Simulation summary

CsCl-type RuAl Σ3 (112)[1-10] symmetric tilt boundary with S replacing Ru, areal solute density 2.29 atoms/nm² by r2SCAN → minimum S-Ru distance 2.33 Å, minimum S-Al distance 2.43 Å, Bader charge of the S solute -1.16 e, dilation normal to the GB plane relative to the clean GB 0.03 Å
S interstitial at the asymmetric 70° (10 -6 -4 1)/(8 -6 -2 -9) grain boundary in hcp Ru, ML-potential energy ranking 69 of 76 (1 = lowest energy), solute loading 0.99 atoms per nm² by r2SCAN → minimum S-Ru distance 2.16 Å, Bader charge of the S solute -0.55 e, Voronoi volume of the sulfur solute atom 11.7 Å³